HSE06 predicts that a Si vacancy near the interface of SiO2 on the polar faces of 4H-SiC (model 4) (3.8 Å from the SiO₂/4H-SiC(0001̄) interface (C face, interface 2), on the SiC side, site bonded to 4 C) (remark: one site in one model; the defect moves or rebonds away from this site; this method missed its lab check) has a defect level (+2/+1) above EV of 4H-SiC of 1.27 eV, a +2/+1 ionization level below the CBM of 4H-SiC of 1.87 eV, an Et − Ev (+2/+1), a-SiO₂ of 3.78 eV, a (+2/+1) charge transition level below the CBM of amorphous SiO₂ of 3.69 eV, a defect level (+1/0) above EV of 4H-SiC of 2.00 eV and a +1/0 ionization level below the CBM of 4H-SiC of 1.13 eV.